With r2SCAN+rVV10, we obtain for Bi(OtBu)3 adsorbed on α-cristobalite SiO2(101) with 4.9 single silanols per nm² (coverage 0.61 per nm², intact) (remark: this method missed its lab check) an energy of adsorption, negative when adsorption is favorable of -1.67 eV.
With PBE0-D3(BJ)//ωB97X-D3(BJ), we obtain for electron-impact cracking of IrF2Cl2 gas to IrFCl2⁺ + F + 2e⁻ (remark: not checked against measurements; a ground state's spin is unsure) an E_th (thermochemical, 0 K) of 13.13 eV.